First-principles data

| Crystal | System | Theory | Remark | E_form (EF at midgap) [eV] | Most stable charge state with the Fermi level at midgap [e] |
|---|---|---|---|---|---|
| alpha-trisilicon tetranitride | La_Si defect, 6c Wyckoff site, 4 N neighbors at an average of 1.74 Å, chemical potentials referenced to the elemental phases (Δμi = 0) | r²SCAN with HSE06 band edges | not converged with the cell's size; not checked against measurements | 2.85 | -1 |